DFT results

Ni substituting for V in VCo3 [Pm-3m] (1 in 8) was studied in optB86b-vdW (remark: doubtful: it includes the strain energy of another functional's geometry), where its ΔE$_{sub}$ equals 2.08 eV. Si$_\text{Ga}$ in tetragonal Y$_{5}$Cu$_{4}$Ga [P4/mmm, no. 123] (1 of 4 replaced) was studied in GGA-PBEsol, where its ΔE$_{sub}$ equals 0.00 eV.